tetragonal CrB (100) surface, t_film = 7.2 Å by DFT-PBEsol -> N(E) within ~0.2 eV of E_F 0.734 states/eV per atom, DOS spin polarization near E_F 2.20 %, largest single-site spin moment (m_max) 1.283 μ_B
tetragonal Ir3ZnGa2 (110) surface in P4/mmm, t_film = 4.3 Å by TM -> N(E) within ~0.2 eV of E_F 1.042 states/eV per atom
MoIr, (110) film, about 10 Å thick ({100} on the underlying cubic axes), with Rh for the outermost Ir by DFT-HSE06 -> N(E) within ~0.2 eV of E_F 0.653 states/eV per atom
rhombohedral NiCu2Al (11-20) surface in R3m, t_film = 6.5 Å by HISS -> N(E) within ~0.2 eV of E_F 0.247 states/eV per atom